Formula & Space group & System & Theory & Remark & Result \\
\hline
trigonal ordered Cd$_{0.375}$Hg$_{0.625}$S$_{0.75}$Se$_{0.25}$ & #156 & - & Stillinger-Weber (force field) & - & lowest optical phonon frequency at Γ (imaginary shown as negative) 22.19 1/cm \\
rhombohedral Sc$_{2}$PO & #166 & - & MACE-MPA-0 (machine-learned potential) & - & lowest optical phonon frequency at Γ (imaginary shown as negative) 134.7 1/cm \\
Mg2Mn2S3Se & R3m & - & PET-OMat-S (machine-learned potential) & not the ground state & lowest optical phonon frequency at Γ (imaginary shown as negative) 41.83 1/cm \\
tetragonal Ga$_{4}$Ta$_{4}$Sc$_{3}$Hf & #107 & -3% uniaxial strain along [100] & r²SCAN & - & lowest optical phonon frequency at Γ (imaginary shown as negative) 51.12 1/cm \\
trigonal TaZr$_{2}$SiC$_{4}$ & #156 & - & HSE & - & lowest optical phonon frequency at Γ (imaginary shown as negative) 61.26 1/cm \\
tetragonal CuAg$_{2}$SbTe$_{4}$ & #121 & +1% uniaxial strain along [100] & PET-OMAD-S (machine-learned potential) & - & lowest optical phonon frequency at Γ (imaginary shown as negative) 27.62 1/cm \\
tetragonal Al$_{4}$PBiSb$_{2}$ & #115 & - & HSE & - & lowest optical phonon frequency at Γ (imaginary shown as negative) 48.29 1/cm \\
monoclinic ScLaLi$_{2}$Te$_{4}$ & #10 & - & r²SCAN & - & lowest optical phonon frequency at Γ (imaginary shown as negative) 47.92 1/cm \\
Mg6In2N & Fm-3m & - & r²SCAN & - & lowest optical phonon frequency at Γ (imaginary shown as negative) 89.74 1/cm \\
SiGe3 & R3m & -3% biaxial strain in the (0001) plane & r²SCAN & - & lowest optical phonon frequency at Γ (imaginary shown as negative) 58.43 1/cm \\
trigonal ordered InP$_{0.25}$As$_{0.25}$Sb$_{0.5}$ & #156 & - & r²SCAN & - & lowest optical phonon frequency at Γ (imaginary shown as negative) 29.15 1/cm; lattice thermal conductivity at 300 K, averaged over x, y and z 9.743 W/m-K; lattice thermal conductivity perpendicular to the c axis at 300 K 10.23 W/m-K; c-axis phonon thermal conductivity κ$_{ph}$ at T = 300 K 8.762 W/m-K; average lattice thermal conductivity of the isotopically pure crystal at 300 K 9.782 W/m-K \\
SrMgO2 & P4/nmm & on the lattice of BaMgO2 & r²SCAN & - & lowest optical phonon frequency at Γ (imaginary shown as negative) 45.92 1/cm; ⟨ε$_{∞}$⟩ 3.373; directionally averaged long-wavelength refractive index 1.837; birefringence (n$_{e}$ − n$_{o}$) 0.052 \\
cubic Pd$_{3}$Mn & #221 & on the lattice of MnNi3 & r²SCAN & - & lowest optical phonon frequency at Γ (imaginary shown as negative) 239.1 1/cm \\
trigonal AlAsSiSe & #156 & - & optB88-vdW & - & lowest optical phonon frequency at Γ (imaginary shown as negative) 67.54 1/cm \\
orthorhombic Al$_{2}$BaSe$_{2}$Te$_{2}$ & #66 & -2% uniaxial strain along [100] & r²SCAN & - & lowest optical phonon frequency at Γ (imaginary shown as negative) 26.69 1/cm; ⟨ε$_{∞}$⟩ 5.318; directionally averaged long-wavelength refractive index 2.306 \\
tetragonal InHCl & #139 & at 4 GPa & PET-OMAD-S (machine-learned potential) & - & lowest optical phonon frequency at Γ (imaginary shown as negative) 38.61 1/cm \\